Computed values

- aluminium antimonide (AlSb), point defect Si_Sb, Δμi = 0 for all elements, relative to the elemental phases: r2SCAN+rVV10 with HSE06 band edges (remark: not checked against measurements) midgap formation energy 0.84 eV, q minimizing the formation energy E_f(q) at EF = Eg/2 above the VBM -1 e
- CuAu-ordered Ga0.5Al0.5As [P-4m2], point defect Cr_i, ordered structure, atoms exchanged with the bulk elements: rev-vdW-DF2 with HSE06 band edges (remark: a lower state may be missing; not checked against measurements) midgap formation energy 2.30 eV, q minimizing the formation energy E_f(q) at EF = Eg/2 above the VBM 1 e
- aluminium nitride (AlN), point defect Si_Al, Δμi = 0 for all elements, relative to the elemental phases: DFT-HSE06 (remark: not checked against measurements) midgap formation energy 0.67 eV, q minimizing the formation energy E_f(q) at EF = Eg/2 above the VBM 1 e, formation energy (charge +1, Fermi level at VBM) -2.12 eV
- gallium(III) antimonide (GaSb), point defect B_Sb, Δμi = 0 for all elements, relative to the elemental phases: r2SCAN+rVV10 with HSE06 band edges (remark: an unsure finite-size correction; not checked against measurements) midgap formation energy 1.80 eV, q minimizing the formation energy E_f(q) at EF = Eg/2 above the VBM -2 e
- ferroelectric lithium metaniobate [R3c], point defect Ga_Li, Δμi = 0 for all elements, relative to the elemental phases: rev-vdW-DF2 with HSE06 band edges (remark: not checked against measurements) midgap formation energy -0.12 eV, q minimizing the formation energy E_f(q) at EF = Eg/2 above the VBM 2 e
- hafnium(IV) oxide (HfO2) [Pca21], point defect Mn_Hf, Δμi = 0 for all elements, relative to the elemental phases: r2SCAN with HSE06 band edges (remark: not checked against measurements) midgap formation energy 5.82 eV, q minimizing the formation energy E_f(q) at EF = Eg/2 above the VBM -2 e
- 4H-carborundum [P63mc], point defect Rh_Si, substitution at the 2b Wyckoff site, 4-fold coordinated by carbon, mean distance 1.89 Å, chemical potentials set to those of the pure elements: r2SCAN with HSE06 band edges (remark: not checked against measurements) midgap formation energy 4.30 eV, q minimizing the formation energy E_f(q) at EF = Eg/2 above the VBM 1 e
- germanium (Ge), point defect As_i, Δμi = 0 for all elements, relative to the elemental phases: r2SCAN with HSE06 band edges (remark: an unsure finite-size correction; a lower state may be missing; not checked against measurements) midgap formation energy 3.88 eV, q minimizing the formation energy E_f(q) at EF = Eg/2 above the VBM 0.00 e
- YAG (yttrium aluminium garnet), point defect Cl_i, Δμi = 0 for all elements, relative to the elemental phases: rev-vdW-DF2 with HSE06 band edges (remark: a lower state may be missing; the guest may have taken a host atom's site; not checked against measurements) midgap formation energy 5.12 eV, q minimizing the formation energy E_f(q) at EF = Eg/2 above the VBM -1 e
- zincblende aluminum monophosphide, point defect Sn_Al, Δμi = 0 for all elements, relative to the elemental phases: r2SCAN with HSE06 band edges (remark: not checked against measurements) midgap formation energy 1.33 eV, q minimizing the formation energy E_f(q) at EF = Eg/2 above the VBM 1 e
- ordered In0.75Al0.25As [P-43m], point defect Ti_i, ordered structure, atoms exchanged with the bulk elements: r2SCAN+rVV10 with HSE06 band edges (remark: a lower state may be missing; not checked against measurements) midgap formation energy 0.89 eV, q minimizing the formation energy E_f(q) at EF = Eg/2 above the VBM 2 e
- ζ-diniobium pentoxide, point defect Zn_i, Δμi = 0 for all elements, relative to the elemental phases: r2SCAN with HSE06 band edges (remark: a lower state may be missing; not checked against measurements) midgap formation energy -2.41 eV, q minimizing the formation energy E_f(q) at EF = Eg/2 above the VBM 2 e
- hexagonal lanthanum sesquioxide, point defect B_i, Δμi = 0 for all elements, relative to the elemental phases: DFT-HSE06 (remark: a lower state may be missing; not checked against measurements) midgap formation energy -0.81 eV, q minimizing the formation energy E_f(q) at EF = Eg/2 above the VBM 3 e, formation energy (charge +3, Fermi level at VBM) -8.72 eV, formation energy (charge -1, Fermi level at VBM) 7.60 eV, formation energy (charge -3, Fermi level at VBM) 16.25 eV
- molybdenite (moly disulfide) [P63/mmc], point defect As_S, Δμi = 0 for all elements, relative to the elemental phases: r2SCAN+rVV10 with HSE06 band edges (remark: not checked against measurements) midgap formation energy 1.39 eV, q minimizing the formation energy E_f(q) at EF = Eg/2 above the VBM -1 e
- 2H-WS2 [P63/mmc], interstitial Zn, with the pure elements as reservoirs: DFT-HSE06 (remark: a lower state may be missing; not checked against measurements) midgap formation energy 2.21 eV, q minimizing the formation energy E_f(q) at EF = Eg/2 above the VBM 1 e, formation energy (charge +2, Fermi level at VBM) 0.87 eV, formation energy (charge +1, Fermi level at VBM) 1.41 eV, formation energy (charge 0, Fermi level at VBM) 2.33 eV
- beta-trisilicon tetranitride, point defect O_i, Δμi = 0 for all elements, relative to the elemental phases: r2SCAN with HSE06 band edges (remark: a lower state may be missing; not checked against measurements) midgap formation energy 1.03 eV, q minimizing the formation energy E_f(q) at EF = Eg/2 above the VBM -2 e